First-principles data

| formula | symmetry | functional | remark | density of states within about 0.4 eV of the Fermi energy [states/eV per atom] |
|---|---|---|---|---|
| AlRuTi2 | P4/mmm | TPSS | doubtful: the average over energy may be far from the value at the Fermi level itself, and can even change the other way | 0.788 |